First-principles data

- β-Ga2O3 [C2/m], Ca on Ga's site next to Li on Ga's site, charge -2, spin 1/2, on the Ga site with 4 O at a mean 1.84 Å and the Ga site with 6 O at a mean 2.00 Å, about C1 symmetry, nucleus: Ca with 6 O at 2.15 to 2.36 Å, part of the defect, 2.28 Å from the atom with the most spin: DD-PBE0 on HSE06 geometries C<sub>Q</sub>(⁴³Ca) -3.59 MHz, local spin population from Voronoi analysis -0.002 electrons
- wurtzite AlN [P63mc], Ca on Al's site, charge 0, spin 1/2, about Cs symmetry, nucleus: Ca with 5 N at 2.18 to 2.91 Å, part of the defect, 2.22 Å from the atom with the most spin: HSE06 C<sub>Q</sub>(⁴³Ca) -4.01 MHz, asymmetry parameter of the electric-field-gradient (EFG) tensor 0.29, local spin population from Voronoi analysis 0.047 electrons, atomic s spin population ρ<sub>s</sub> (PAW sphere) 0.003 electrons, p-projected spin magnetization within the atom's PAW sphere 0.014 electrons, d contribution to the site's PAW-sphere spin magnetisation 0.031 electrons
- wurtzite GaN [P6<sub>3</sub>mc, No. 186], F-Ca pair (F<sub>i</sub>–Ca<sub>Ga</sub>), charge -1, spin 1/2, about C1 symmetry, nucleus: Ca with 1 F at 2.19 Å and 4 N at 2.22 to 2.40 Å, part of the defect, 2.4 Å from the atom with the most spin: PBEsol on HSE06 geometries (remark: the sign means little, as η is near 1) C<sub>Q</sub>(⁴³Ca) 3.53 MHz